NbTa2 (#164) by GGA-PBEsol => elastic Debye temperature θD 268.0 K
Al2AsP (#166) by LDA => elastic Debye temperature θD 459.2 K